First-principles data

- Co at the coincidence-site interface formed by Ir(111) and wurtzite-type AlN(000-1) with N termination, most open Ir site substituted (one solute per 0.77 nm²), 4:3 commensurate cells, misorientation 30°, AlN strains 1% and 1%: r2SCAN (remark: not checked against measurements; an idealized interface, with no sites tried inside the AlN) segregation energy relative to a substitutional site in bulk Ir (negative = favorable segregation) -0.16 eV
- zincblende zinc sulphide, iron interstitial defect: HSE06 (remark: a lower state may be missing; this method missed its lab check) upper limit of the stable charge-state range 2 e, lowest stable charge state q 0.00 e